Simulation summary

TiIn3 in I4/mmm, (100) surface, 8.3 Å film / DFT-LDA (remark: doubtful: it includes the strain energy of another functional's geometry) / surface energy per unit area 1.29 J m-2
SnFe₅(10-10) surface in P-3m1, No. 164, 3.5 Å film / PET-OMat-S (machine-learned potential) / surface energy per unit area 2.07 J m-2
Ni₄Pt₄Co(100) surface in I4/mmm, No. 139, 7.9 Å film / EAM (force field) / surface energy per unit area 2.77 J m-2
cubic CrN(001) surface, 6.1 Å film / DFT (PBEsol) (remark: not the ground state) / surface energy per unit area 0.95 J m-2
Pt8PdAl2 in C2/m, (001) surface, 11.9 Å film / DFT (PBEsol) / surface energy per unit area 2.10 J m-2
GaPdSrBa(11-20) surface in R3m, No. 160, 8.9 Å film / N12-SX (remark: doubtful: it includes the strain energy of another functional's geometry) / surface energy per unit area 0.60 J m-2
USi(010) surface in Pnma, No. 62, 5.2 Å film / SevenNet-l3i5 (machine-learned potential) / surface energy per unit area 1.24 J m-2
AlZn₄Pt₂Si(11-20) surface in P-6m2, No. 187, 6.3 Å film / BLYP (remark: doubtful: it includes the strain energy of another functional's geometry) / surface energy per unit area 0.76 J m-2
RhMnTiGe(110) surface in F-43m, No. 216, 12.6 Å film / rev-vdW-DF2 (remark: doubtful: it includes the strain energy of another functional's geometry) / surface energy per unit area 2.22 J m-2
anticotunnite Mg₂Si(010) surface, 8.3 Å film / r2SCAN meta-GGA / surface energy per unit area 0.90 J m-2
AgCuAu2Sn2 in Cmme, (110) surface, 10.6 Å film / r2SCAN meta-GGA / surface energy per unit area 0.67 J m-2
MoGeSi(100) surface in P4/nmm, No. 129, 8.5 Å film / DFT-LDA (remark: doubtful: it includes the strain energy of another functional's geometry) / surface energy per unit area 2.35 J m-2
SnZnCa(110) surface in F-43m, No. 216, 9.3 Å film / optB88-vdW (remark: doubtful: it includes the strain energy of another functional's geometry) / surface energy per unit area 0.87 J m-2
Al₅Mn(10-10) surface in P-62m, No. 189, 8.1 Å film / PET-OMat-S (machine-learned potential) / surface energy per unit area 1.19 J m-2
GdMn2Si2 in I4/mmm, (100) surface, 7.7 Å film / HSE06 hybrid DFT (remark: doubtful: it includes the strain energy of another functional's geometry) / surface energy per unit area 1.66 J m-2
ordered Na₀.₅Li₀.₅BeP(11-20) surface in P-3m1, No. 164, 9.1 Å film / MACE-MPA-0+D3(BJ) (machine-learned potential) / surface energy per unit area 1.09 J m-2
CoHf₂Ge₂(100) surface in P4/mbm, No. 127, 12.4 Å film / r2SCAN meta-GGA / surface energy per unit area 1.79 J m-2
In₂Sc₆O(111) surface in Fm-3m, No. 225, 10.3 Å film / SevenNet-l3i5 (machine-learned potential) / surface energy per unit area 0.91 J m-2
Sn4OF6 in P212121, (010) surface, 10.7 Å film / LAK (remark: doubtful: it includes the strain energy of another functional's geometry) / surface energy per unit area 0.16 J m-2
ScKSe₂(11-20) surface in R-3m, No. 166, 9.9 Å film / HISS (remark: doubtful: it includes the strain energy of another functional's geometry) / surface energy per unit area 0.58 J m-2
Bi₂In₃La(001) surface in C2/c, No. 15, 9.2 Å film / HSE06 hybrid DFT (remark: doubtful: it includes the strain energy of another functional's geometry) / surface energy per unit area 0.28 J m-2
MgSnPAs in Cc, (010) surface, 12.7 Å film / r2SCAN meta-GGA / surface energy per unit area 0.72 J m-2
ZnAuLaAs₂(11-20) surface in P3m1, No. 156, 4.3 Å film / HSE06 hybrid DFT (remark: doubtful: it includes the strain energy of another functional's geometry) / surface energy per unit area 0.57 J m-2
MoCrCN(11-20) surface in P3m1, No. 156, 7.0 Å film / DFT-LDA (remark: doubtful: it includes the strain energy of another functional's geometry) / surface energy per unit area 3.39 J m-2
SnZn₂Mg₃(110) surface in P4/mmm, No. 123, 11.7 Å film / BEEF-vdW (remark: doubtful: it includes the strain energy of another functional's geometry) / surface energy per unit area 0.58 J m-2
InPdZr₆(100) surface in I4/mmm, No. 139, 4.4 Å film / PET-OMat-S (machine-learned potential) / surface energy per unit area 1.25 J m-2
ordered NaNbSe₁.₅S₀.₅(11-20) surface in P3m1, No. 156, 5.2 Å film / WC (remark: doubtful: it includes the strain energy of another functional's geometry) / surface energy per unit area 1.01 J m-2
SnBa₃N(11-20) surface in P6₃/mmc, No. 194, 15.1 Å film / HSE06 hybrid DFT (remark: doubtful: it includes the strain energy of another functional's geometry) / surface energy per unit area 0.45 J m-2
RhMgSb(110) surface in F-43m, No. 216, 6.6 Å film / PET-OMat-S (machine-learned potential) / surface energy per unit area 0.89 J m-2
NbHf₄N₄(001) surface in I4/m, No. 87, 4.5 Å film / HSEsol (remark: doubtful: it includes the strain energy of another functional's geometry) / surface energy per unit area 2.00 J m-2
AlRu₂P(100) surface in Cmcm, No. 63, 4.6 Å film / DFT (PBEsol) / surface energy per unit area 2.45 J m-2
Ga₂PdPtZr₂(11-20) surface in P-6m2, No. 187, 11.2 Å film / DFT-LDA (remark: doubtful: it includes the strain energy of another functional's geometry) / surface energy per unit area 2.09 J m-2